First-principles data

Ge₆SiC [R3m], +0.5% uniaxial strain along [0001] | LDA | theoretical bandgap energy 0.0 eV
Sn₃Si₆C [Imm2] | HSE | E_form 0.4 eV atom⁻¹
TiMoC2 [R3m] | HSE | E_form -0.6 eV atom⁻¹
Ba₃SrCaO₅ [Cm] | HSE | frequency of the highest optical mode at Γ in the computed cell 351.8 cm⁻¹
Ba3Hf2ZrO9 [P-3m1] | SevenNet-0 (machine-learned potential) (remark: without LO-TO splitting) | top zone-centre optical mode 759 cm⁻¹
CsGaH₄ [F4̄3m] | HSE | volume 21 Å³ per atom
Mg₂Pd₃Sb [P3̄m1] | r2SCAN-L | N(E) within ~0.2 eV of E_F 0.375 states/eV per atom
YPd₂Sn [Fm3̄m], at 5 GPa | AM05 | N(E) within ~0.2 eV of E_F 0.502 states/eV per atom | average Fermi velocity 5.029 10⁵ m/s